- cubic Ca3Pb in No. 221, +1.6% uniaxial deformation along [001]: GGA-PBEsol mean Fermi velocity 2.479 10⁵ m/s, energy relative to the unstrained cell 1.092 meV/atom, uniaxial stress, positive in tension 0.734 GPa
- trigonal GaAlNSb in No. 156: GGA-PBEsol (remark: doubtful) mean Fermi velocity 5.437 10⁵ m/s
- cubic LuIn3 in No. 221: r²SCAN mean Fermi velocity 8.307 10⁵ m/s, shear modulus (Hill average) 27.67 GPa, Young's modulus (Hill average) 72.28 GPa, elastic constant C11 98.35 GPa, elastic constant C12 44.05 GPa, elastic constant C44 28.02 GPa
- 1T-PdSe2 in P-3m1: rVV10 (remark: doubtful) mean Fermi velocity 4.951 10⁵ m/s
- cubic CdAg2Sn in No. 216: GGA-PBEsol mean Fermi velocity 9.603 10⁵ m/s
- cubic EuAu2Sn in No. 225, +2.4% biaxial strain parallel to (110): GGA-PBEsol mean Fermi velocity 3.143 10⁵ m/s, largest spin moment on one atom 6.613 μB, energy relative to the unstrained cell 6.616 meV/atom, mean in-plane stress, positive in tension 1.904 GPa
- rhombohedral Ba2C in No. 166, keeping the Ba2N lattice: DFT-LDA mean Fermi velocity 1.751 10⁵ m/s
- L12 Cu3Ag: r²SCAN (remark: doubtful) mean Fermi velocity 9.129 10⁵ m/s
- rhombohedral GaAlNAs in No. 160: rev-vdW-DF2 (remark: doubtful) mean Fermi velocity 8.311 10⁵ m/s
- rhombohedral InGaNSb in No. 160: SCAN (remark: doubtful) mean Fermi velocity 4.191 10⁵ m/s
- tetragonal ordered InTe0.5S0.5 in No. 123: PW91 (remark: doubtful) mean Fermi velocity 7.043 10⁵ m/s
- simple cubic arsenic: SCAN (remark: doubtful) mean Fermi velocity 17.24 10⁵ m/s
- CrB-type calcium monosilicide, pressure: 6 GPa: GGA-PBEsol (remark: doubtful) mean Fermi velocity 3.401 10⁵ m/s
- trigonal cuprous aluminate in No. 156: SCAN mean Fermi velocity 1.165 10⁵ m/s
- tetragonal AuYO2 in No. 99: rev-vdW-DF2 mean Fermi velocity 2.322 10⁵ m/s
- B2 CoAl in Pm-3m, at 10 GPa: r²SCAN (remark: doubtful) mean Fermi velocity 3.168 10⁵ m/s
- La2ScTa in Pmm2, on the lattice of La2ScV: DFT-LDA mean Fermi velocity 2.303 10⁵ m/s
- orthorhombic NiCu in No. 65: r2SCAN+rVV10 mean Fermi velocity 3.374 10⁵ m/s
- rhombohedral PdIr in No. 166, +2.4% biaxial strain parallel to (0001): GGA-PBE mean Fermi velocity 3.874 10⁵ m/s, energy relative to the unstrained cell 24.85 meV/atom, mean in-plane stress, positive in tension 10.62 GPa
- cubic CdAu2Sn in No. 216, keeping the CdZn2Sn lattice: GGA-PBEsol mean Fermi velocity 11.38 10⁵ m/s
- cubic trinickel aluminide in No. 225: GGA-PBE mean Fermi velocity 3.015 10⁵ m/s
- hexagonal LaPb2 in No. 191: r²SCAN (remark: doubtful) mean Fermi velocity 5.585 10⁵ m/s
- Cu3Sn in P-6m2: DFT-LDA (remark: doubtful) mean Fermi velocity 8.150 10⁵ m/s
- tetragonal TaTiRu2 in No. 123, +4.5% [110]/[001] shear strain: DFT-LDA mean Fermi velocity 3.267 10⁵ m/s
- Sb in Im-3m: r²SCAN (remark: doubtful) mean Fermi velocity 14.81 10⁵ m/s, energy relative to the Pm-3m structure 276.9 meV/atom
- Sn in Pm-3m: DFT-LDA (remark: doubtful) mean Fermi velocity 13.02 10⁵ m/s
- orthorhombic AlCu3 in No. 25: rSCAN (remark: doubtful) mean Fermi velocity 9.664 10⁵ m/s
- trigonal ordered W0.5Mo0.5N in No. 156: GGA-PBEsol (remark: doubtful: the k-mesh, or the interpolation on it, may be too coarse) mean Fermi velocity 3.572 10⁵ m/s
- rhombohedral AgIn in No. 166: r2SCAN+rVV10 (remark: doubtful) mean Fermi velocity 12.91 10⁵ m/s
- In2Cd in I4/mmm: PBE+D4 (remark: doubtful) mean Fermi velocity 12.45 10⁵ m/s
- hexagonal AgNiAl2 in No. 187: GGA-PBE mean Fermi velocity 7.149 10⁵ m/s, Drude plasma energy (mean over directions) 6.247 eV, Drude plasma energy (in the basal plane) 5.625 eV, Drude plasma energy (along c) 7.335 eV, resistivity times mean free path, ρλ (mean over directions) 10.32 10⁻¹⁶ Ω m², resistivity times mean free path, ρλ (in the basal plane) 10.57 10⁻¹⁶ Ω m²
- hcp magnesium metal, pressure: 1 GPa: RPBE (remark: doubtful) mean Fermi velocity 9.104 10⁵ m/s